Calculated properties

Crystal, Space group, Case, Theory, Remark, Result, experiment
F₈K₆Sr, R3̄, -, DFT-r2SCAN, doubtful, hole mass (harmonic mean over directions) 5.297 m_e, -
moganite (silicon(IV) oxide), -, +1.5% uniaxial strain along [100], DFT-PBEsol, doubtful, hole mass (harmonic mean over directions) 2.954 m_e, -
Al₂CdMg₂S₆, C2/m, -, DFT-r2SCAN, -, hole mass (harmonic mean over directions) 0.670 m_e, -
monoclinic Cu₂S₃Si, Cc, +3.6% shear strain between [100] and [010], DFT-PBEsol, -, hole mass (harmonic mean over directions) 0.553 m_e; energy relative to the unstrained cell 2.941 meV/atom; shear stress 1.531 GPa, -
CuInSiTe₄, I4̄, -, mTASK, -, hole mass (harmonic mean over directions) 0.363 m_e, -
8H-ZnS, P63mc, -, DFT-PBEsol, -, hole mass (harmonic mean over directions) 0.388 m_e, ZnS (phase not stated): hole mass 0.57 m_e (average weighted mass)
InSbSSe2, P3m1, +0.5% uniaxial strain along [11-20], rev-vdW-DF2, -, "hole mass (harmonic mean over directions) 0.446 m_e; median energy of the optical transitions 2.852 eV; energy relative to the unstrained cell 0.103 meV/atom; uniaxial stress, positive in tension 0.285 GPa", -
C₃LuSc₃, Cc, -, AM05, doubtful: the gap is so narrow that the bands may be inverted, hole mass (harmonic mean over directions) 0.123 m_e, -
F₃Ga₂, C2/m, at 8 GPa, DFT-r2SCAN, doubtful: two programs disagree under PBEsol, hole mass (harmonic mean over directions) 1.120 m_e, -
ordered Mg₀.₂Hg₀.₂Zn₀.₆S, Imm2, -, rSCAN, -, hole mass (harmonic mean over directions) 0.512 m_e, -
BaMo₂O₈Pb, I4̄, -, revTPSS, -, hole mass (harmonic mean over directions) 2.747 m_e, -
YAgSSe, P21, at 6 GPa, LAK, -, hole mass (harmonic mean over directions) 0.529 m_e, -